First-principles data

Formula & Symmetry & Case & Theory & Remark & Result \\
\hline
amorphous In-Ga-Zn oxide (In:Ga:Zn = 3:2:1) & - & O atom (bonded to 3 In; to 3 In and 1 Ga without the defect; 2.65 Å from the defect) at an O vacancy (charge +2; the missing O was bonded to 4 In; nearest metals In at 2.3 Å, In at 2.4 Å, In at 2.6 Å, In at 2.7 Å and Ga at 3.3 Å) & HSE06 on r2SCAN geometries & such values missed their lab check; a learned potential made the glass; the structure isn't a minimum in HSE06 & ¹⁷O quadrupolar coupling constant C_Q 3.48 MHz \\
rhombohedral LaAlO$_{3}$ & No. 167 & Sn incorporated on the Al sublattice (SnAl), charge -1, atom: Al with 6 O at 1.79 to 1.94 Å, 3.7 Å from the defect & r2SCAN ΔSCF & such values missed their lab check, which had only other elements & change in aluminum 2p binding energy from its perfect-crystal value -0.40 eV; Al 2p BE shift due to initial-state effects, relative to the perfect lattice -0.37 eV; final-state contribution to the Al 2p core-level shift relative to the perfect crystal -0.03 eV \\
cyclo[C(CH$_{3}$)CH$_{2}$CH$_{2}$CH$_{2}$CH]* → cyclo[C(CH$_{3}$)CH$_{2}$CH$_{2}$CHCH]* + H* on the Si-terminated ZrSi$_{2}$(021) surface (axes c < a < b) & - & - & harmonic transition-state theory on optB88-vdW//rev-vdW-DF2 & the same calculation in rev-vdW-DF2 missed its lab check on barriers & decadic logarithm of the forward rate coefficient in s⁻¹ at 200 °C 3.9; decadic logarithm of the forward rate coefficient in s⁻¹ at 300 °C 5.5; decadic logarithm of the forward rate coefficient in s⁻¹ at 400 °C 6.7; log10 of the reverse rate constant in s⁻¹ at 300 °C, per site at unit coverages 2.1; common logarithm of the reaction probability per molecule striking the surface from the gas at 300 °C -3.5 \\
MgZnO2 (Pmc21) with Mo on 3.12% of the Mg sites (6.6×10²⁰ cm⁻³) & - & ordered alloy, periodic array of neutral dopants, at the undoped r2SCAN lattice, site symmetry 1, no spin-orbit coupling & r²SCAN & not checked against measurements; another form is close in energy, and other methods may prefer it & mean energy of the lowest majority-spin Mo d level in the conduction band above the valence band edge 2.65 eV; bottom of the lowest Mo d level in the majority-spin channel of the conduction band, relative to the valence band maximum 2.51 eV; top of the lowest majority-spin Mo d level in the conduction band above the valence band edge 2.80 eV; occupied fraction of the lowest Mo d-derived majority-spin level inside the conduction band 100 %; percentage of the lowest majority-spin Mo d level in the conduction band residing on Mo 67 % \\
interstitial oxygen near the interfaces of a HfO$_{2}$/SiO$_{2}$ bilayer dielectric on Si(110) & - & 0.4 Å into the Si from interface 1, the upper (110) face of Si against SiO2, bonded to 2 Si at charge 0 & HSE & one site in one model; shallow levels aren't counted & stable defect charge state q from VBM to CBM of Si 0.00 e \\
(0001) face of beta-Si$_{3}$N$_{4}$ carrying 6.0 OH and 6.0 NH groups per square nanometer & - & etch step (*N)2(*NH)Si(OH) + HF(g) + NH3(g) → (*N)2SiF(OH)···*NH2 + NH3(g) (HF adding across the Si-N back bond (to *NH), with NH3 as the proton's relay), 1.50 nm² supercell & r2SCAN+rVV10 & this method missed its lab check on barriers; a higher saddle may lie on the way; a lower path may exist; the saddle covers only a later part of the step; the saddle covers only part of the step; the surface is metastable, as it has a lower form & reverse activation energy from an intermediate 0.87 eV \\
reaction [TeO(C$_{2}$O$_{4}$)(OH)$_{3}$]⁻ + H$_{2}$O ⇌ [TeO(C$_{2}$O$_{4}$)(OH)$_{4}$]²⁻ + H⁺ in aqueous solution & - & ligand, in any protonation state: oxalate & r2SCAN-D4/SMD//B3LYP-D4 with 12 explicit outer waters & the same calculation in ωB97M-V/SMD missed its lab check; the method's mean absolute error on like measurements is 2.6 log units & pK_a at 25 °C 4.9 \\
amorphous In-Zn oxide (In:Zn = 2:1) & - & O atom (neighbours In at 2.09 Å (which has 4 O), In at 2.15 Å (5 O), In at 2.20 Å (4 O); 2.6 Å from the defect) at an O vacancy with one H 2.6 Å away (charge 0; as H on metal; the missing O was bonded to 3 In and 1 Zn; the metals nearest to the vacant site are In at 1.8 Å, Zn at 1.9 Å, In at 2.2 Å, In at 2.7 Å and In at 3.4 Å) & LAK on r2SCAN geometries & not checked against measurements; a learned potential made the glass; the structure isn't a minimum in HSE06; it may ionize in a larger cell; this form is never the stable one in HSE06 & A$_{iso}$(¹⁷O) -34.1 MHz; smallest-magnitude principal component of the oxygen-17 hyperfine interaction -24.5 MHz; intermediate-magnitude ¹⁷O A-tensor principal component -24.9 MHz; largest-magnitude principal value of the ¹⁷O hyperfine tensor -52.8 MHz \\
monoclinic ZrO$_{2}$ & No. 14 & La–F defect pair (LaZr–FO), charge +1, spin 1/2, on the O site with 3 Zr at a mean 2.09 Å, about C1 symmetry, nucleus: Zr with 7 O at 2.02 to 2.37 Å, 2.12 Å from the atom with the most spin & PBEsol on HSE06 geometries & a lower, rearranged state exists; the isotropic part is numerically unsure by about 3 MHz; the isotropic part lacks core polarization & isotropic hyperfine parameter a for zirconium-91 9.74 MHz \\
amorphous In-Ga-Zn oxide (In:Ga:Zn = 1:4:1) & - & Ga atom (neighbours O at 1.90, 1.95, 1.95 and 2.04 Å; H at 1.70 Å; nearest metal Zn at 2.84 Å; 1.7 Å from the defect) at an O vacancy holding one H (charge +1; as H on metal; the missing O was bonded to 1 In, 1 Ga and 1 Zn; nearest metals Ga at 2.1 Å, Zn at 2.1 Å, In at 2.7 Å, Ga at 2.7 Å and Zn at 3.1 Å) & r²SCAN & not checked against measurements; a learned potential made the glass; without the cell's charged background, about 0.2 eV higher per unit of positive charge; with the core hole its sign may differ & Ga 1s BE shift (initial state only) vs. mean Ga BE of the defect-free film 0.18 eV; initial-state contribution to the Ga 1s binding energy shift, referenced to the same atom with no defect present 0.24 eV \\
the reaction Si3H8* → SiH3SiH2* + SiH3* on Co/Si-terminated CoSi(100) precovered with 1.3 iPr-amd per nm² & - & 1.56 nm² cell, iPr-amd: N,N'-diisopropylacetamidinate & r2SCAN+rVV10//rev-vdW-DF2 & not checked against measurements; an adsorbate has partly split; an adsorbed state may be short-lived; it may split as it lands; the slab's lower magnetic state isn't used & reaction energy relative to isolated adsorbed species, without coadsorbate interactions -0.95 eV \\
non-crystalline In-Ga oxide of metal composition In:Ga = 1:5 & - & O atom (bonded to 3 Ga; 3.56 Å from the defect) at an O vacancy (charge +2; the missing O was bonded to 1 In and 2 Ga; nearest metals Ga at 2.1 Å, Ga at 2.3 Å, In at 2.4 Å, Ga at 3.1 Å and Ga at 3.2 Å) & r²SCAN & such values missed their lab check; a learned potential made the glass; includes a lasting rearrangement of the glass & ¹⁷O quadrupolar coupling constant C_Q 5.73 MHz; quadrupole asymmetry parameter η 0.59 \\
vitreous La$_{2}$Si$_{2}$O$_{7}$ & - & reaction Si-O + CH3OH → Si-OCH3 + H-O of one molecule with one Si-O bond, at one 1.63 Å bond picked for a low transition state and for a low product, with the attacked Si bonded to 4 O, and the leaving O to 1 Si and 2 La at angles of 100° and 130° to the bond & r2SCAN+rVV10 & this method missed its lab check on reaction energies; a learned potential made the glass; other bonds change too; the search is unsure in glasses with a metal; includes a lasting rearrangement of the glass & reaction free energy (25 °C, 1 bar of each gas) -0.24 eV; reaction free energy (400 °C, 1 bar of each gas) 0.47 eV; reaction free energy (900 °C, 1 bar of each gas) 1.37 eV \\
rutile GeO2 & P42/mnm & Nb on Ge's site, with the pure elements as reservoirs & r2SCAN with HSE06 band edges & not checked against measurements & defect formation energy E^f for a mid-gap Fermi level -3.18 eV; energetically most favorable charge state, Fermi level halfway between VBM and CBM 1 e \\
alpha-Bi$_{2}$Te$_{3}$ & - & Si incorporated on the Te sublattice (SiTe), 6c site, 3 Bi and 2 Te neighbors at an average distance of 3.36 Å & DD-RSH-CAM & spin-orbit coupling matters here, and is left out; this method missed its lab check & (0/-2) CTL above the VBM 0.28 eV; (0/-2) CTL below the CBM 0.41 eV \\
ordered Hf$_{0.5}$Zr$_{0.5}$O$_{2}$ & No. 7 & Ta–C defect pair (TaHf–CO), polar orthorhombic phase, Hf and Zr in alternate (001) planes, charge -3, at a 4-fold site of O, C1 symmetry, local vibrational mode: the only one & RPBE at r2SCAN's lattice & its lab check passed, but had no case like this & wave number within the harmonic approximation 841 1/cm \\